DFT results

crystal & space group & system & method & cleavage energy [J/m2] \\
\hline
RhSbS3 & P21/m & sheet, 3 layers & PET-MAD-S 1.6+D3(BJ) (machine-learned potential) & 0.40 \\
HfSeTe & P-3m1 & sheet, 5 layers & r²SCAN+D3(BJ) & 0.35 \\
Ga4Se3S & Cm & sheet, 1 layer & r²SCAN+D3(BJ) & 0.26 \\
Br1 H1 I1 Y1 & P-3m1, #164 & 2D sheet, 3-layer slab & r²SCAN+D3(BJ) & 0.25 \\